compound & space group & theory & result \\
\hline
Cu$_{2}$In$_{3}$Ga$_{9}$ & Immm & r²SCAN & imaginary dielectric function ε$_{2}$ (interband only) at 3 eV 9.5; imaginary dielectric function ε$_{2}$ (interband only) at 5 eV 2.8 \\
ZrMoAl$_{6}$ & P4/mmm & r²SCAN & imaginary dielectric function ε$_{2}$ (interband only) at 3 eV 26; imaginary dielectric function ε$_{2}$ (interband only) at 5 eV 15 \\
Sc2C & Cmcm & r²SCAN & imaginary dielectric function ε$_{2}$ (interband only) at 0.5 eV 12; imaginary dielectric function ε$_{2}$ (interband only) at 0.75 eV 16; imaginary dielectric function ε$_{2}$ (interband only) at 1 eV 14; imaginary dielectric function ε$_{2}$ (interband only) at 1.25 eV 12; imaginary dielectric function ε$_{2}$ (interband only) at 1.5 eV 11; imaginary dielectric function ε$_{2}$ (interband only) at 2 eV 14 \\
4H-Au & - & r²SCAN & imaginary dielectric function ε$_{2}$ (interband only) at 3 eV 7.0; imaginary dielectric function ε$_{2}$ (interband only) at 5 eV 4.4 \\
AcPdSi$_{3}$ & I4mm & r²SCAN & imaginary dielectric function ε$_{2}$ (interband only) at 3 eV 22; imaginary dielectric function ε$_{2}$ (interband only) at 5 eV 7.8 \\
LaCu$_{2}$Al$_{4}$Si & P4/nmm & r²SCAN & imaginary dielectric function ε$_{2}$ (interband only) at 0.5 eV 48; imaginary dielectric function ε$_{2}$ (interband only) at 0.75 eV 36; imaginary dielectric function ε$_{2}$ (interband only) at 1 eV 33; imaginary dielectric function ε$_{2}$ (interband only) at 1.25 eV 24; imaginary dielectric function ε$_{2}$ (interband only) at 1.5 eV 23; imaginary dielectric function ε$_{2}$ (interband only) at 2 eV 19 \\
IrPtSn2 & P-3m1 & r²SCAN & imaginary dielectric function ε$_{2}$ (interband only) at 3 eV 9.0; imaginary dielectric function ε$_{2}$ (interband only) at 5 eV 11 \\
Ba$_{2}$Cu$_{3}$As$_{4}$ & Ibam & r²SCAN & imaginary dielectric function ε$_{2}$ (interband only) at 3 eV 11; imaginary dielectric function ε$_{2}$ (interband only) at 5 eV 8.7 \\
Pt$_{2}$Sn & I4/mmm & r²SCAN & imaginary dielectric function ε$_{2}$ (interband only) at 3 eV 11; imaginary dielectric function ε$_{2}$ (interband only) at 5 eV 6.0 \\
Zr$_{8}$Si & I4/mmm & r²SCAN & imaginary dielectric function ε$_{2}$ (interband only) at 0.5 eV 131; imaginary dielectric function ε$_{2}$ (interband only) at 0.75 eV 75; imaginary dielectric function ε$_{2}$ (interband only) at 1 eV 52; imaginary dielectric function ε$_{2}$ (interband only) at 1.25 eV 37; imaginary dielectric function ε$_{2}$ (interband only) at 1.5 eV 30; imaginary dielectric function ε$_{2}$ (interband only) at 2 eV 19 \\
MgIrAuZn & Pmmm & r²SCAN & imaginary dielectric function ε$_{2}$ (interband only) at 3 eV 13; imaginary dielectric function ε$_{2}$ (interband only) at 5 eV 6.5 \\
Ni$_{7}$Rh & Fm-3m & r²SCAN & imaginary dielectric function ε$_{2}$ (interband only) at 3 eV 10; imaginary dielectric function ε$_{2}$ (interband only) at 5 eV 4.6 \\
Ra$_{2}$LuPoO$_{6}$ & Fm-3m & r²SCAN & imaginary dielectric function ε$_{2}$ (interband only) at 0.5 eV 0.00; imaginary dielectric function ε$_{2}$ (interband only) at 0.75 eV 0.00; imaginary dielectric function ε$_{2}$ (interband only) at 1 eV 0.00; imaginary dielectric function ε$_{2}$ (interband only) at 1.25 eV 0.00; imaginary dielectric function ε$_{2}$ (interband only) at 1.5 eV 0.05; imaginary dielectric function ε$_{2}$ (interband only) at 2 eV 2.8 \\
Mg$_{4}$Pd$_{3}$Au$_{2}$ & C2/m & r²SCAN & imaginary dielectric function ε$_{2}$ (interband only) at 0.5 eV 79; imaginary dielectric function ε$_{2}$ (interband only) at 0.75 eV 49; imaginary dielectric function ε$_{2}$ (interband only) at 1 eV 32; imaginary dielectric function ε$_{2}$ (interband only) at 1.25 eV 17; imaginary dielectric function ε$_{2}$ (interband only) at 1.5 eV 11; imaginary dielectric function ε$_{2}$ (interband only) at 2 eV 8.1 \\
IrGa$_{2}$Al & Cmcm & r²SCAN & imaginary dielectric function ε$_{2}$ (interband only) at 3 eV 17; imaginary dielectric function ε$_{2}$ (interband only) at 5 eV 12 \\
SrY2Pt9 & R-3m & r²SCAN & imaginary dielectric function ε$_{2}$ (interband only) at 0.5 eV 76; imaginary dielectric function ε$_{2}$ (interband only) at 0.75 eV 52; imaginary dielectric function ε$_{2}$ (interband only) at 1 eV 36; imaginary dielectric function ε$_{2}$ (interband only) at 1.25 eV 41; imaginary dielectric function ε$_{2}$ (interband only) at 1.5 eV 33; imaginary dielectric function ε$_{2}$ (interband only) at 2 eV 24 \\
Au$_{5}$GeBi$_{2}$ & Cm & r²SCAN & imaginary dielectric function ε$_{2}$ (interband only) at 0.5 eV 112; imaginary dielectric function ε$_{2}$ (interband only) at 0.75 eV 74; imaginary dielectric function ε$_{2}$ (interband only) at 1 eV 56; imaginary dielectric function ε$_{2}$ (interband only) at 1.25 eV 48; imaginary dielectric function ε$_{2}$ (interband only) at 1.5 eV 36; imaginary dielectric function ε$_{2}$ (interband only) at 2 eV 30 \\
BaCa$_{2}$Pd$_{9}$ & R-3m & r²SCAN & imaginary dielectric function ε$_{2}$ (interband only) at 3 eV 10; imaginary dielectric function ε$_{2}$ (interband only) at 5 eV 5.1 \\
Bi$_{2}$PdO$_{4}$ & I4cm & r²SCAN & imaginary dielectric function ε$_{2}$ (interband only) at 3 eV 2.0; imaginary dielectric function ε$_{2}$ (interband only) at 5 eV 7.1 \\
La$_{3}$Ag$_{2}$Zn$_{2}$ & Immm & r²SCAN & imaginary dielectric function ε$_{2}$ (interband only) at 0.5 eV 90; imaginary dielectric function ε$_{2}$ (interband only) at 0.75 eV 66; imaginary dielectric function ε$_{2}$ (interband only) at 1 eV 48; imaginary dielectric function ε$_{2}$ (interband only) at 1.25 eV 36; imaginary dielectric function ε$_{2}$ (interband only) at 1.5 eV 29; imaginary dielectric function ε$_{2}$ (interband only) at 2 eV 13 \\
LaBiScO2 & Cmcm & r²SCAN & imaginary dielectric function ε$_{2}$ (interband only) at 0.5 eV 3.8; imaginary dielectric function ε$_{2}$ (interband only) at 0.75 eV 0.89; imaginary dielectric function ε$_{2}$ (interband only) at 1 eV 0.36; imaginary dielectric function ε$_{2}$ (interband only) at 1.25 eV 0.33; imaginary dielectric function ε$_{2}$ (interband only) at 1.5 eV 0.67; imaginary dielectric function ε$_{2}$ (interband only) at 2 eV 1.5 \\
Sc$_{4}$Ge$_{3}$ & I-43d & r²SCAN & imaginary dielectric function ε$_{2}$ (interband only) at 0.5 eV 20; imaginary dielectric function ε$_{2}$ (interband only) at 0.75 eV 23; imaginary dielectric function ε$_{2}$ (interband only) at 1 eV 36; imaginary dielectric function ε$_{2}$ (interband only) at 1.25 eV 35; imaginary dielectric function ε$_{2}$ (interband only) at 1.5 eV 23; imaginary dielectric function ε$_{2}$ (interband only) at 2 eV 18 \\
Mg$_{2}$Rh$_{2}$Al & P4/mbm & r²SCAN & imaginary dielectric function ε$_{2}$ (interband only) at 0.5 eV 8.0; imaginary dielectric function ε$_{2}$ (interband only) at 0.75 eV 8.3; imaginary dielectric function ε$_{2}$ (interband only) at 1 eV 8.2; imaginary dielectric function ε$_{2}$ (interband only) at 1.25 eV 11; imaginary dielectric function ε$_{2}$ (interband only) at 1.5 eV 25; imaginary dielectric function ε$_{2}$ (interband only) at 2 eV 14 \\
Ba$_{2}$Pt$_{5}$Si$_{4}$ & C2/m & r²SCAN & imaginary dielectric function ε$_{2}$ (interband only) at 0.5 eV 29; imaginary dielectric function ε$_{2}$ (interband only) at 0.75 eV 33; imaginary dielectric function ε$_{2}$ (interband only) at 1 eV 23; imaginary dielectric function ε$_{2}$ (interband only) at 1.25 eV 16; imaginary dielectric function ε$_{2}$ (interband only) at 1.5 eV 14; imaginary dielectric function ε$_{2}$ (interband only) at 2 eV 14 \\